Calculated properties

With r2SCAN on HSE06 geometries, we obtain for a vanadium substitutional in diamond (C) (charge -1, spin 1, about Td symmetry, nucleus: C with 4 C at 1.52 to 1.55 Å, 3.92 Å from the atom with the most spin, mean of 12 alike) a net spin on the atom (in its Voronoi cell) of 0.002 electrons. With DD-PBE0 on HSE06 geometries, we obtain for a gallium substitutional complexed with a selenium substitutional in Si (charge 0, spin 1/2, about C3v symmetry, nucleus: Si with 4 Si at 2.36 Å, 5.83 Å from the atom with the most spin, mean of 6 alike) (remark: probably depends on the cell's size) a net spin on the atom (in its Voronoi cell) of 0.008 electrons. Calculations on a lanthanum-on-aluminum substitution complexed with a magnesium-on-aluminum substitution in sapphire (Al₂O₃) (charge 0, spin 1/2, about C1 symmetry, nucleus: La with 10 O at 2.14 to 3.01 Å, part of the defect, 4.1 Å from the atom with the most spin) with r2SCAN on HSE06 geometries yield a net spin on the atom (in its Voronoi cell) of 0.039 electrons. Calculations on vanadium in an interstitial position in zinc-blende SiGe (an ordered alloy, charge +2, spin 3/2, about Td symmetry, nucleus: Ge with 4 Si at 2.39 to 2.40 Å, 4.91 Å from the atom with the most spin, mean of 4 alike) with PBEsol on HSE06 geometries yield a net spin on the atom (in its Voronoi cell) of 0.021 electrons. With HSE06, we obtain for a niobium-on-hafnium substitution complexed with an oxygen vacancy defect in m-HfO₂ (charge -3, spin 1, on the O site with 3 Hf at a mean 2.08 Å, about C1 symmetry, nucleus: Hf with 6 O at 2.06 to 2.36 Å, 2.87 Å from the atom with the most spin) (remark: the ground state is unsure) a net spin on the atom (in its Voronoi cell) of 0.116 electrons, a net s spin on the atom (in its PAW sphere) of 0.001 electrons, a net p spin on the atom (in its PAW sphere) of 0.002 electrons and a net d spin on the atom (in its PAW sphere) of 0.096 electrons. With HSE06, we obtain for a beryllium-on-aluminum substitution complexed with a germanium-on-aluminum substitution in AlN (charge +1, spin 1/2, about C1 symmetry, nucleus: Ge with 4 N at 1.87 to 1.88 Å, part of the defect, 3.75 Å from the atom with the most spin) a net spin on the atom (in its Voronoi cell) of 0.000 electrons. Calculations on an aluminum-on-silicon substitution complexed with an oxygen vacancy defect in zircon-type HfSiO₄ (charge 0, spin 1/2, about Cs symmetry, nucleus: Hf with 7 O at 2.05 to 2.24 Å, 3.64 Å from the atom with the most spin) with HSE06 yield a net spin on the atom (in its Voronoi cell) of 0.165 electrons, a net s spin on the atom (in its PAW sphere) of 0.002 electrons, a net p spin on the atom (in its PAW sphere) of 0.006 electrons and a net d spin on the atom (in its PAW sphere) of 0.063 electrons. Calculations on antisite carbon on the silicon sublattice complexed with a scandium-on-silicon substitution in 4H-SiC [P6₃mc, hexagonal] (4H polytype, charge 0, spin 1/2, on the hexagonal site of Si and the quasi-cubic site of Si, about Cs symmetry, nucleus: C with 3 Si at 1.86 to 1.87 Å, with the most spin) with r2SCAN on HSE06 geometries yield a net spin on the atom (in its Voronoi cell) of 0.684 electrons. Calculations on a sulfur-on-oxygen substitution in rutile SnO₂ (charge +1, spin 1/2, about C2v symmetry, nucleus: Sn with 5 O at 1.96 to 2.10 Å and 1 S at 2.40 Å, 2.4 Å from the atom with the most spin, mean of 2 alike) with DD-PBE0 on HSE06 geometries (remark: this charge is never the stable one) yield a net spin on the atom (in its Voronoi cell) of -0.005 electrons. With r2SCAN on HSE06 geometries, we obtain for a vanadium-on-indium substitution in bixbyite In₂O₃ [Ia-3, cubic] (charge +1, spin 1/2, on the In site with 6 O at a mean 2.19 Å, about C2 symmetry, nucleus: V with 6 O at 1.88 to 2.19 Å, part of the defect and with the most spin) a net spin on the atom (in its Voronoi cell) of 1.000 electrons. Calculations on a silicon-on-gallium substitution complexed with a phosphorus vacancy defect in GaP (charge -1, spin 1/2, about C1 symmetry, nucleus: P with 4 Ga at 2.35 to 2.39 Å, 2.39 Å from the atom with the most spin) with DD-PBE0 on HSE06 geometries (remark: a lower, rearranged state exists) yield a net spin on the atom (in its Voronoi cell) of 0.060 electrons. Calculations on a rhodium-on-hafnium substitution in ZrHfO₄ [Pc, monoclinic] (polar orthorhombic phase, Hf and Zr in alternate (001) planes, charge +1, spin 1, about C1 symmetry, nucleus: Zr with 7 O at 2.03 to 2.33 Å, 3.4 Å from the atom with the most spin) with HSE06 yield a net spin on the atom (in its Voronoi cell) of 0.001 electrons, a net s spin on the atom (in its PAW sphere) of 0.001 electrons and a net p spin on the atom (in its PAW sphere) of 0.001 electrons.